Calculated properties

The (Y_Zr–W_Hf) defect complex in ordered Hf₀.₅Zr₀.₅O₂ [Pc] (ordered mixed crystal) was studied in HSE06 (remark: the host may rearrange around Y_Zr(+1)), where its binding energy Eb for Fermi level at the host's own trapped hole's level (positive if bound) equals 0.17 eV.
The (O_N–B_Si) defect complex in beta-Si₃N₄ [P6₃/m] was studied in HSE06 (remark: the host may rearrange around O_N(-3); some electrons of O_N(-3) may be the host's own), where its binding energy Eb for Fermi energy at the conduction band edge (positive if bound) equals -1.54 eV.
Within r²SCAN, Sn on Ga's site next to W on In's site in InGaZnO4 [P2/m] (an ordered alloy) (remark: Sn_Ga–W_In(+3) can rearrange into a lower defect) is found to have a binding energy Eb for Sn_Ga⁺ + W_In²⁺ ⇌ (Sn_Ga-W_In)³⁺ (positive if bound) of -0.55 eV.
S on O's site next to interstitial F in α-quartz SiO2 [P3221] was studied in PBE0 (remark: F_i can rearrange into a lower defect), where its binding energy Eb for S_O⁺ + Fᵢ⁰ ⇌ (S_O-Fᵢ)⁺ (positive if bound) equals 2.86 eV, its binding energy Eb for S_O⁰ + Fᵢ⁰ ⇌ (S_O-Fᵢ)⁰ (positive if bound) equals 2.11 eV and its binding energy Eb for S_O⁰ + Fᵢ⁻ ⇌ (S_O-Fᵢ)⁻ (positive if bound) equals 0.45 eV.
Zn on Ga's site next to interstitial Ga in wurtzite GaN [P63mc] was studied in HSE06 (remark: Zn_Ga–Ga_i(+2) has rearranged away from the named sites), where its binding energy Eb for Fermi energy at the valence band edge (positive if bound) equals 3.13 eV and its binding energy Eb for Fermi energy at mid-gap (positive if bound) equals 3.47 eV.
Within HSE06, the (N_C–N_C) defect complex in 3C-SiC [F4̄3m] is found to have a binding energy Eb for Fermi energy at the valence band edge (positive if bound) of -0.48 eV, a binding energy Eb for Fermi energy at mid-gap (positive if bound) of -0.48 eV, a binding energy Eb for Fermi energy at the conduction band edge (positive if bound) of -0.48 eV and a binding energy Eb for neutral defects (positive if bound) of -0.48 eV.
Within HSE06, As on C's site next to Si on C's site in C [Fd-3m] is found to have a binding energy Eb for Fermi energy at the valence band edge (positive if bound) of -1.95 eV, a binding energy Eb for Fermi energy at mid-gap (positive if bound) of -1.95 eV, a binding energy Eb for Fermi energy at the conduction band edge (positive if bound) of -0.63 eV and a binding energy Eb for neutral defects (positive if bound) of -1.72 eV.
Within HSE06, the (V_Mo–Ti_Mo) defect complex in molybdenite (MoS₂) [P6₃/mmc] is found to have a binding energy Eb for Fermi energy at the valence band edge (positive if bound) of 0.91 eV, a binding energy Eb for Fermi energy at mid-gap (positive if bound) of 0.54 eV and a binding energy Eb for neutral defects (positive if bound) of 0.91 eV.
P on Si's site next to interstitial H in HfSiO4 [I41/amd] was studied in PBE0 (remark: the host may rearrange around P_Si–H_i(-6); some electrons of P_Si–H_i(-6) may be the host's own; P_Si–H_i(-6) may not be converged; some electrons of P_Si(-5) may be the host's own; P_Si(-5) may not be converged), where its binding energy Eb for P_Si⁵⁻ + Hᵢ⁻ ⇌ (P_Si-Hᵢ)⁶⁻ (positive if bound) equals -0.17 eV.
Within PBE0, Ga on Zr's site next to Sc on Zr's site in monoclinic ZrO2 [P21/c] is found to have a binding energy Eb for Ga_Zr⁻ + Sc_Zr⁻ ⇌ (Ga_Zr-Sc_Zr)²⁻ (positive if bound) of -0.09 eV.
Within r²SCAN, the (Cuᵢ–C_Si) defect complex in Si-I is found to have a binding energy Eb for C_Si⁰ + Cuᵢ⁺ ⇌ (C_Si-Cuᵢ)⁺ (positive if bound) of -0.02 eV.
Within HSE06, the (Ca_Y–Al_Y) defect complex in cubic Y₂O₃ is found to have a binding energy Eb for Al_Y⁺ + Ca_Y⁻ ⇌ (Al_Y-Ca_Y)⁰ (positive if bound) of 0.50 eV and a binding energy Eb for Al_Y⁰ + Ca_Y⁻ ⇌ (Al_Y-Ca_Y)⁻ (positive if bound) of 0.11 eV.
Within r²SCAN, the (Hᵢ–Ti_In) defect complex in bixbyite In₂O₃ [Ia3̄] is found to have a binding energy Eb for Ti_In⁺ + Hᵢ⁺ ⇌ (Ti_In-Hᵢ)²⁺ (positive if bound) of -0.26 eV.
The (Hᵢ–La_Hf) defect complex in monoclinic HfO₂ was studied in r²SCAN, where its binding energy Eb for La_Hf⁰ + Hᵢ⁺ ⇌ (La_Hf-Hᵢ)⁺ (positive if bound) equals 0.20 eV, its binding energy Eb for La_Hf⁻ + Hᵢ⁺ ⇌ (La_Hf-Hᵢ)⁰ (positive if bound) equals 0.41 eV and its binding energy Eb for La_Hf⁻ + Hᵢ⁻ ⇌ (La_Hf-Hᵢ)²⁻ (positive if bound) equals 0.21 eV.
The (Mg_B–C_N) defect complex in hexagonal BN was studied in HSE06, where its binding energy Eb for Fermi energy at the valence band edge (positive if bound) equals 0.80 eV and its binding energy Eb for neutral defects (positive if bound) equals 1.07 eV.
The (V_La–Zr_La) defect complex in hexagonal La₂O₃ was studied in r²SCAN (remark: the host may rearrange around Zr_La–v_La(-4); Zr_La–v_La(-4) may not be converged), where its binding energy Eb for Zr_La⁻ + V_La³⁻ ⇌ (Zr_La-V_La)⁴⁻ (positive if bound) equals 0.10 eV.
Within HSE06, the (Mg_Al–Ca_Al) defect complex in wurtzite AlN [P6₃mc] is found to have a binding energy Eb for Ca_Al⁺ + Mg_Al⁰ ⇌ (Ca_Al-Mg_Al)⁺ (positive if bound) of 0.43 eV, a binding energy Eb for Ca_Al⁰ + Mg_Al⁰ ⇌ (Ca_Al-Mg_Al)⁰ (positive if bound) of 0.53 eV, a binding energy Eb for Ca_Al⁰ + Mg_Al⁻ ⇌ (Ca_Al-Mg_Al)⁻ (positive if bound) of 0.29 eV and a binding energy Eb for Ca_Al⁻ + Mg_Al⁻ ⇌ (Ca_Al-Mg_Al)²⁻ (positive if bound) of -0.60 eV.
Be on Ga's site next to Ca on Ga's site in beta-Ga2O3 [C2/m] was studied in HSE06, where its binding energy Eb for Fermi energy at mid-gap (positive if bound) equals -0.24 eV, its binding energy Eb for Fermi energy at the conduction band edge (positive if bound) equals -0.24 eV and its binding energy Eb for neutral defects (positive if bound) equals 1.20 eV.
The (Oᵢ–V_Si) defect complex in zinc-blende Si₀.₅Ge₀.₅ [F4̄3m] (ordered mixed crystal) was studied in HSE06 (remark: v_Si–O_i(0) can rearrange into a lower defect), where its binding energy Eb for Fermi energy at the valence band edge (positive if bound) equals 1.07 eV and its binding energy Eb for neutral defects (positive if bound) equals 1.20 eV.
Within r²SCAN, Mg on Ti's site next to Mg on Ti's site in anatase TiO2 [I41/amd] is found to have a binding energy Eb for Mg_Ti²⁻ + Mg_Ti²⁻ ⇌ (Mg_Ti-Mg_Ti)⁴⁻ (positive if bound) of -0.43 eV.
Within HSE06, interstitial H next to interstitial H in α-quartz GeO2 [P3121] is found to have a binding energy Eb for Fermi level at the host's own trapped hole's level (positive if bound) of -0.61 eV, a binding energy Eb for Fermi energy at mid-gap (positive if bound) of -0.61 eV and a binding energy Eb for neutral defects (positive if bound) of 2.59 eV.
Within HSE06, the (La_Zr–F_O) defect complex in zircon (ZrSiO₄) (remark: F_O–La_Zr(-2) has rearranged away from the named sites; the host may rearrange around F_O–La_Zr(-2); the host may rearrange around F_O(-1)) is found to have a binding energy Eb for F_O⁻ + La_Zr⁻ ⇌ (F_O-La_Zr)²⁻ (positive if bound) of 0.02 eV.
Within PBE0, the (Zr_Al–F_O) defect complex in alpha-Al₂O₃ [R3̄c] is found to have a binding energy Eb for F_O⁺ + Zr_Al⁺ ⇌ (F_O-Zr_Al)²⁺ (positive if bound) of -0.51 eV, a binding energy Eb for F_O⁺ + Zr_Al⁰ ⇌ (F_O-Zr_Al)⁺ (positive if bound) of 0.19 eV, a binding energy Eb for F_O⁺ + Zr_Al⁻ ⇌ (F_O-Zr_Al)⁰ (positive if bound) of 1.08 eV, a binding energy Eb for F_O⁻ + Zr_Al⁰ ⇌ (F_O-Zr_Al)⁻ (positive if bound) of 2.08 eV and a binding energy Eb for F_O⁻ + Zr_Al⁻ ⇌ (F_O-Zr_Al)²⁻ (positive if bound) of 2.40 eV.
Within r²SCAN, In on Sn's site next to N on O's site in rutile SnO2 [P42/mnm] (remark: N_O(+4) may not be converged; the host may rearrange around N_O(+4)) is found to have a binding energy Eb for In_Sn⁻ + N_O⁴⁺ ⇌ (In_Sn-N_O)³⁺ (positive if bound) of 2.69 eV.